Simulation summary

| formula | space group | system | theory | remark | solute–vacancy binding energy (positive = attractive) [eV] |
|---|---|---|---|---|---|
| RuSi | Pm-3m | Sb migration by the vacancy mechanism, on Si's site, paired with a vacancy of Si | DFT (r2SCAN) | not checked against measurements | 0.57 |
| MoN | Pnma | Os migration by the vacancy mechanism, on Mo's site, paired with a vacancy of Mo, axes b < c < a | optB86b-vdW on r2SCAN geometries | not checked against measurements; the perfect host can distort, which makes this less sure | 0.37 |
| CoSi2 | No. 225 | Rh diffusing by the vacancy mechanism, replacing cobalt, with a cobalt-site vacancy as its partner | RPBE on r2SCAN geometries | not checked against measurements | 0.00 |
| Pd2Si | No. 189 | K diffusing by the vacancy mechanism, replacing palladium, with a palladium-site vacancy as its partner | PBEsol on r2SCAN geometries | not checked against measurements; the host rearranges differently round the pair and the lone vacancy | 0.58 |